DFT results

An O atom (neighbours Zn at 1.97 Å (which has 4 O), In at 2.10 Å (5 O), Zn at 2.10 Å (4 O), In at 2.33 Å (6 O); 1.61 Å from the defect) at an O vacancy (charge +2; the missing O was bonded to 1 In and 2 Zn; nearest metals Zn at 2.0 Å, Zn at 2.1 Å, In at 2.3 Å, Zn at 3.2 Å and In at 3.6 Å) in amorphous ternary oxide containing indium and zinc in a mole ratio of 5 to 1 (1 eV broadening, energy scale calibrated to ZnO's measured peak) was studied in LAK with a full core hole on r2SCAN geometries (remark: not checked against measurements; a learned potential made the glass), where its X-ray absorption cross-section σ at O K-edge peak 1 of 3 equals 0.93 Mb, its O K-edge XANES peak height (absolute cross section, 2nd of 3 peaks) equals 0.72 Mb and its σ$_{peak}$ (O K-edge XAS, peak 3 of 3) equals 0.62 Mb.

the reaction Ti(N(CH3)2)2Cl2* → Ti(N(CH3)2)2Cl* + Cl* on Al-terminated γ-TiAl(110) precovered with 6.6 H per nm² (1.37 nm² cell) was studied in harmonic transition-state theory on RPBE//rev-vdW-DF2 (remark: the layer rearranges into a lower form than its reference; counts from the reactant's rearranged layer; may be too fast, as any rise to the separated fragments isn't counted), where its decadic logarithm of the forward rate coefficient in s⁻¹ at 200 °C equals 9.2, its decadic logarithm of the forward rate coefficient in s⁻¹ at 300 °C equals 9.9 and its decadic logarithm of the forward rate coefficient in s⁻¹ at 400 °C equals 10.5.

Within r²SCAN, a defect pair of N-site P and Ga-site Be in GaN (in its lowest form at each charge) (remark: not checked against measurements) is found to have a transition level ε(0/1-) measured from the VBM of 0.76 eV, a pressure coefficient of the (0/-1) transition level relative to the valence band maximum of 5 meV/GPa and a rate of change with pressure of E$_C$ − E$_T$ for the (0/-1) level of 31 meV/GPa.

A C atom (in C14H20HfO; bonded to H and 2 C, and to 2 Mo of the surface; one of 3 alike) of reacted Hf(MeCp)2Me(OMe) (rearranged) on clean Mo(110) (coverage 0.65 per nm²) was studied in PBEsol ΔSCF on r2SCAN+rVV10 geometries (remark: not checked against measurements; other products may be lower), where its core-level C 1s binding-energy shift (relative to C bonded to H, 2 C and Hf in gaseous Hf(MeCp)2Me(OMe), a weighted mean over 8 such atoms, after adding the adsorbate-free surface's work function) equals -0.90 eV.